{"compound": "NH2N adsorbed on the Rh (100) facet", "method": "rev-vdW-DF2", "shortest interfacial N–Rh bond, adsorbate N to surface Rh [Å]": 2.14, "d(N–N) in the adsorbate [Å]": 1.39, "N-H bond length of the adsorbed species [Å]": 1.02}